When BaAl₂Sb₂O₇ [R32] is calculated with DFT (r2SCAN), the F_vib including zero-point energy at 50 K is 69 meV/atom, the F_vib including zero-point energy at 100 K is 66 meV/atom, the F_vib including zero-point energy at 200 K is 54 meV/atom, the F_vib including zero-point energy at 298 K is 34 meV/atom, the F_vib including zero-point energy at 600 K is -61 meV/atom and the F_vib including zero-point energy at 1000 K is -242 meV/atom. When La3NS3 [Pnma] is calculated with DFT (r2SCAN), the F_vib including zero-point energy at 50 K is 36 meV/atom, the F_vib including zero-point energy at 100 K is 32 meV/atom, the F_vib including zero-point energy at 200 K is 14 meV/atom, the F_vib including zero-point energy at 298 K is -14 meV/atom, the F_vib including zero-point energy at 600 K is -142 meV/atom and the F_vib including zero-point energy at 1000 K is -371 meV/atom. We ran DFT (r2SCAN) on LiAuF4 [C2/c] and found that its F_vib including zero-point energy at 50 K is 54 meV/atom, its F_vib including zero-point energy at 100 K is 51 meV/atom, its F_vib including zero-point energy at 200 K is 38 meV/atom, its F_vib including zero-point energy at 298 K is 16 meV/atom, its F_vib including zero-point energy at 600 K is -90 meV/atom and its F_vib including zero-point energy at 1000 K is -286 meV/atom. We ran DFT (r2SCAN) on Sr₃In₁₁ [Immm] and found that its F_vib including zero-point energy at 50 K is 14 meV/atom, its F_vib including zero-point energy at 100 K is 5 meV/atom, its F_vib including zero-point energy at 200 K is -29 meV/atom, its F_vib including zero-point energy at 298 K is -75 meV/atom, its F_vib including zero-point energy at 600 K is -261 meV/atom and its F_vib including zero-point energy at 1000 K is -568 meV/atom. We ran r2SCAN+rVV10 on Ba₃SmInS₆ [R3̄c] and found that its F_vib including zero-point energy at 50 K is 29 meV/atom, its F_vib including zero-point energy at 100 K is 24 meV/atom, its F_vib including zero-point energy at 200 K is 4 meV/atom, its F_vib including zero-point energy at 298 K is -28 meV/atom, its F_vib including zero-point energy at 600 K is -169 meV/atom and its F_vib including zero-point energy at 1000 K is -415 meV/atom. We ran DFT (r2SCAN) on AgFeCr₄Se₈ [F4̄3m] and found that its F_vib including zero-point energy at 50 K is 31 meV/atom, its F_vib including zero-point energy at 100 K is 27 meV/atom, its F_vib including zero-point energy at 200 K is 9 meV/atom, its F_vib including zero-point energy at 298 K is -21 meV/atom, its F_vib including zero-point energy at 600 K is -154 meV/atom and its F_vib including zero-point energy at 1000 K is -390 meV/atom. We ran r2SCAN+U on MnSeO3 [P21/c] and found that its F_vib including zero-point energy at 50 K is 62 meV/atom, its F_vib including zero-point energy at 100 K is 59 meV/atom, its F_vib including zero-point energy at 200 K is 46 meV/atom, its F_vib including zero-point energy at 298 K is 25 meV/atom, its F_vib including zero-point energy at 600 K is -76 meV/atom and its F_vib including zero-point energy at 1000 K is -265 meV/atom. We ran DFT (r2SCAN) on Li2S [Pnma] and found that its F_vib including zero-point energy at 50 K is 52 meV/atom, its F_vib including zero-point energy at 100 K is 51 meV/atom, its F_vib including zero-point energy at 200 K is 41 meV/atom, its F_vib including zero-point energy at 298 K is 23 meV/atom, its F_vib including zero-point energy at 600 K is -73 meV/atom and its F_vib including zero-point energy at 1000 K is -258 meV/atom. We ran DFT (r2SCAN) on BaLaON [Pca21] and found that its F_vib including zero-point energy at 50 K is 38 meV/atom, its F_vib including zero-point energy at 100 K is 34 meV/atom, its F_vib including zero-point energy at 200 K is 16 meV/atom, its F_vib including zero-point energy at 298 K is -13 meV/atom, its F_vib including zero-point energy at 600 K is -141 meV/atom and its F_vib including zero-point energy at 1000 K is -369 meV/atom. We ran r2SCAN+U on Na₂CrF₄ [P2₁/c] and found that its F_vib including zero-point energy at 50 K is 44 meV/atom, its F_vib including zero-point energy at 100 K is 42 meV/atom, its F_vib including zero-point energy at 200 K is 29 meV/atom, its F_vib including zero-point energy at 298 K is 6 meV/atom, its F_vib including zero-point energy at 600 K is -104 meV/atom and its F_vib including zero-point energy at 1000 K is -308 meV/atom. When NaY(PO4)F [C2/m] is calculated with DFT (r2SCAN), the F_vib including zero-point energy at 50 K is 76 meV/atom, the F_vib including zero-point energy at 100 K is 74 meV/atom, the F_vib including zero-point energy at 200 K is 65 meV/atom, the F_vib including zero-point energy at 298 K is 48 meV/atom, the F_vib including zero-point energy at 600 K is -39 meV/atom and the F_vib including zero-point energy at 1000 K is -207 meV/atom. When iron(III) tantalate [Pbcn] is calculated with r2SCAN+U, the F_vib including zero-point energy at 50 K is 69 meV/atom, the F_vib including zero-point energy at 100 K is 68 meV/atom, the F_vib including zero-point energy at 200 K is 60 meV/atom, the F_vib including zero-point energy at 298 K is 44 meV/atom, the F_vib including zero-point energy at 600 K is -38 meV/atom and the F_vib including zero-point energy at 1000 K is -202 meV/atom. We ran r2SCAN+rVV10 on ordered Sr₀.₇₅Ca₀.₂₅S [Cmmm] and found that its F_vib including zero-point energy at 50 K is 32 meV/atom, its F_vib including zero-point energy at 100 K is 28 meV/atom, its F_vib including zero-point energy at 200 K is 11 meV/atom, its F_vib including zero-point energy at 298 K is -17 meV/atom, its F_vib including zero-point energy at 600 K is -147 meV/atom and its F_vib including zero-point energy at 1000 K is -379 meV/atom. We ran DFT (r2SCAN) on LuCuO₂ [R3̄m] and found that its F_vib including zero-point energy at 50 K is 55 meV/atom, its F_vib including zero-point energy at 100 K is 51 meV/atom, its F_vib including zero-point energy at 200 K is 37 meV/atom, its F_vib including zero-point energy at 298 K is 14 meV/atom, its F_vib including zero-point energy at 600 K is -94 meV/atom and its F_vib including zero-point energy at 1000 K is -294 meV/atom. We ran DFT (r2SCAN) on cesium hexafluorozirconate [P3̄m1] and found that its F_vib including zero-point energy at 50 K is 37 meV/atom, its F_vib including zero-point energy at 100 K is 31 meV/atom, its F_vib including zero-point energy at 200 K is 9 meV/atom, its F_vib including zero-point energy at 298 K is -23 meV/atom, its F_vib including zero-point energy at 600 K is -162 meV/atom and its F_vib including zero-point energy at 1000 K is -405 meV/atom. When Cu2ZnGeSe4 [I-4] is calculated with DFT (r2SCAN), the F_vib including zero-point energy at 50 K is 27 meV/atom, the F_vib including zero-point energy at 100 K is 23 meV/atom, the F_vib including zero-point energy at 200 K is 1 meV/atom, the F_vib including zero-point energy at 298 K is -32 meV/atom, the F_vib including zero-point energy at 600 K is -176 meV/atom and the F_vib including zero-point energy at 1000 K is -426 meV/atom. When CuCoF₇ [Imma] is calculated with r2SCAN+U, the F_vib including zero-point energy at 50 K is 57 meV/atom, the F_vib including zero-point energy at 100 K is 55 meV/atom, the F_vib including zero-point energy at 200 K is 44 meV/atom, the F_vib including zero-point energy at 298 K is 25 meV/atom, the F_vib including zero-point energy at 600 K is -72 meV/atom and the F_vib including zero-point energy at 1000 K is -258 meV/atom. We ran r2SCAN+rVV10 on Sb4Te3 [R-3m] and found that its F_vib including zero-point energy at 50 K is 15 meV/atom, its F_vib including zero-point energy at 100 K is 7 meV/atom, its F_vib including zero-point energy at 200 K is -26 meV/atom, its F_vib including zero-point energy at 298 K is -70 meV/atom, its F_vib including zero-point energy at 600 K is -250 meV/atom and its F_vib including zero-point energy at 1000 K is -549 meV/atom. We ran DFT (r2SCAN) on YScCF₂ [P3m1] and found that its F_vib including zero-point energy at 50 K is 54 meV/atom, its F_vib including zero-point energy at 100 K is 53 meV/atom, its F_vib including zero-point energy at 200 K is 43 meV/atom, its F_vib including zero-point energy at 298 K is 25 meV/atom, its F_vib including zero-point energy at 600 K is -70 meV/atom and its F_vib including zero-point energy at 1000 K is -252 meV/atom. We ran DFT (r2SCAN) on AgSeO₄ [C2/c] and found that its F_vib including zero-point energy at 50 K is 67 meV/atom, its F_vib including zero-point energy at 100 K is 64 meV/atom, its F_vib including zero-point energy at 200 K is 51 meV/atom, its F_vib including zero-point energy at 298 K is 30 meV/atom, its F_vib including zero-point energy at 600 K is -69 meV/atom and its F_vib including zero-point energy at 1000 K is -255 meV/atom. When bismuth telluride [P3̄m1] is calculated with r2SCAN+rVV10, the F_vib including zero-point energy at 50 K is 13 meV/atom, the F_vib including zero-point energy at 100 K is 3 meV/atom, the F_vib including zero-point energy at 200 K is -33 meV/atom, the F_vib including zero-point energy at 298 K is -80 meV/atom, the F_vib including zero-point energy at 600 K is -271 meV/atom and the F_vib including zero-point energy at 1000 K is -584 meV/atom. We ran DFT (r2SCAN) on A15 Zr₃Sn and found that its F_vib including zero-point energy at 50 K is 23 meV/atom, its F_vib including zero-point energy at 100 K is 18 meV/atom, its F_vib including zero-point energy at 200 K is -6 meV/atom, its F_vib including zero-point energy at 298 K is -41 meV/atom, its F_vib including zero-point energy at 600 K is -193 meV/atom and its F_vib including zero-point energy at 1000 K is -455 meV/atom. We ran DFT (r2SCAN) on Mn₃Ni₂ [P4/mmm] and found that its F_vib including zero-point energy at 50 K is 36 meV/atom, its F_vib including zero-point energy at 100 K is 34 meV/atom, its F_vib including zero-point energy at 200 K is 20 meV/atom, its F_vib including zero-point energy at 298 K is -5 meV/atom, its F_vib including zero-point energy at 600 K is -122 meV/atom and its F_vib including zero-point energy at 1000 K is -338 meV/atom. When K₃Gd(PO₄)₂ [P2₁/m] is calculated with DFT (r2SCAN), the F_vib including zero-point energy at 50 K is 75 meV/atom, the F_vib including zero-point energy at 100 K is 73 meV/atom, the F_vib including zero-point energy at 200 K is 61 meV/atom, the F_vib including zero-point energy at 298 K is 42 meV/atom, the F_vib including zero-point energy at 600 K is -50 meV/atom and the F_vib including zero-point energy at 1000 K is -226 meV/atom.